Li2TiZn3 (P4/mmm) was studied in linear response in PBEsol, where its electron-phonon mass enhancement parameter λ equals 0.43.
Within linear response in PBEsol, TiTe (P4/nmm) is found to have an electron-phonon mass enhancement parameter λ of 0.31.
Li2PdPb (F-43m) was studied in linear response in PBEsol, where its electron-phonon mass enhancement parameter λ equals 0.47.
Li2AgB (P-3m1) was studied in linear response in r2SCAN, where its electron-phonon mass enhancement parameter λ equals 0.41.
IrCuBe2 (Fm-3m) was studied in linear response in PBEsol, where its electron-phonon mass enhancement parameter λ equals 0.30.
Within linear response in PBEsol, Nb4Hg (I4/mmm) is found to have an electron-phonon mass enhancement parameter λ of 1.02.
Li3Al2 (R-3m) was studied in linear response in PBEsol, where its electron-phonon mass enhancement parameter λ equals 0.26.
Within linear response in PBEsol, Ti6PtTe (Pm-3) is found to have an electron-phonon mass enhancement parameter λ of 0.35.
Within linear response in PBEsol, YIrC (P213) is found to have an electron-phonon mass enhancement parameter λ of 0.50.
Within linear response in PBEsol, Li2Mg3As3 (I-4m2) is found to have an electron-phonon mass enhancement parameter λ of 0.56.
Within linear response in PBEsol, LaIrGa (I41md) is found to have an electron-phonon mass enhancement parameter λ of 0.79.
TiTa2W (F-43m) was studied in linear response in PBEsol, where its electron-phonon mass enhancement parameter λ equals 1.06.